Simulation summary

Within HISS, an intact Si–Si bond near the interface between SiO2 and relaxed Si0.25Ge0.75(001) (0.7 Å into the Si0.25Ge0.75 from interface 2, total charge 0, reaction: Si-Si + H2O → Si-OH + H-Si) (remark: one path at one site in one model; the bonds that change differ from those named; not checked against measurements) is found to have an apparent reaction barrier measured from the isolated neutral site and gaseous H2O of 2.23 eV and a ΔEFS vs. neutral site + H2O(g) of 0.49 eV.
Within HSE06, a regular Hf-O bond in the interfacial region of orthorhombic HfO2(100) on amorphous SiO2 (0.6 Å into the orthorhombic HfO2 from interface 1, total charge 0, reaction: Hf-O + H2O → Hf-OH + H-O) (remark: one path at one site in one model; a route with other bond changes is lower; not checked against measurements) is found to have an apparent reaction barrier measured from the isolated neutral site and gaseous H2O of 0.50 eV.